Simulation summary

MACE-MPA-0 (machine-learned potential) predicts that rhombohedral In₂Al₅As₄Sb₃ (#160) has an elastic constant C44 of 19.71 GPa, a Poisson's ratio (Hill average) of 0.316, a Vickers hardness (empirical estimate) of 3.448 GPa, a longitudinal speed of sound in a polycrystal of 4.375 km/s, a transverse speed of sound in a polycrystal of 2.268 km/s and an elastic Debye temperature of 250.4 K. DFT (PBEsol) predicts that tetragonal In₂Al₂AsSb₃ (#115) has an elastic constant C44 of 31.49 GPa, a Poisson's ratio (Hill average) of 0.289, a Vickers hardness (empirical estimate) of 3.817 GPa, a longitudinal speed of sound in a polycrystal of 4.126 km/s, a transverse speed of sound in a polycrystal of 2.248 km/s and an elastic Debye temperature of 240.2 K. DFT (PBEsol) predicts that rhombohedral Cs₂RbSbF₆ (#146) has an elastic constant C44 of 8.46 GPa, a highest zone-centre vibration of the computed cell of 438.7 cm⁻¹, an energy of mixing from Rb3SbF6 and Cs3SbF6 in the R3 structure of -4.919 meV/atom, a Poisson's ratio (Hill average) of 0.350, a longitudinal speed of sound in a polycrystal of 2.691 km/s and a transverse speed of sound in a polycrystal of 1.294 km/s. SevenNet-l3i5+D3(BJ) (machine-learned potential) predicts that trigonal Cd₂Al₂Se₅ (#164) has an elastic constant C44 of 14.34 GPa and a Poisson's ratio (Hill average) of 0.311.